First-principles data

[r²SCAN + transition-state theory] interstitial H in a non-crystalline In-Ga-Zn mixed oxide (In:Ga:Zn = 3:1:2 by moles of metal), S5 (168-atom structural model) (remark: a learned potential made the glass; not checked against measurements): ratio of proton to deuteron diffusivity at 100 °C = 1.8, ratio of proton to deuteron diffusivity at 200 °C = 1.7, ratio of proton to deuteron diffusivity at 300 °C = 1.6, ratio of proton to deuteron diffusivity at 400 °C = 1.6
[r²SCAN + transition-state theory] interstitial H in amorphous In-Ga-Zn oxide (In:Ga:Zn = 2:3:1), 174-atom sample no. 7 (remark: a learned potential made the glass; not checked against measurements): ratio of proton to deuteron diffusivity at 100 °C = 1.8, ratio of proton to deuteron diffusivity at 200 °C = 1.6, ratio of proton to deuteron diffusivity at 300 °C = 1.5, ratio of proton to deuteron diffusivity at 400 °C = 1.4
[r²SCAN + transition-state theory] H at an interstitial site in amorphous Ga-Zn oxide (Ga:Zn = 2:1 at. ratio), S2 (168-atom structural model) (remark: a learned potential made the glass; not checked against measurements): ratio of proton to deuteron diffusivity at 100 °C = 1.6, ratio of proton to deuteron diffusivity at 200 °C = 1.5, ratio of proton to deuteron diffusivity at 300 °C = 1.5, ratio of proton to deuteron diffusivity at 400 °C = 1.5
[r²SCAN + transition-state theory] interstitial H in amorphous In-Ga oxide (In:Ga = 1:5), 180-atom sample no. 1 (remark: a learned potential made the glass; not checked against measurements): ratio of proton to deuteron diffusivity at 100 °C = 1.7, ratio of proton to deuteron diffusivity at 200 °C = 1.6, ratio of proton to deuteron diffusivity at 300 °C = 1.5, ratio of proton to deuteron diffusivity at 400 °C = 1.4